Calculated properties

Task: estimate the HSE06 with spin-orbit coupling where it matters, at 300 K result for O4 Sb2 Zn1 (C2/m).
Answer: density-of-states mass of the electrons in HSE06 0.97 mₑ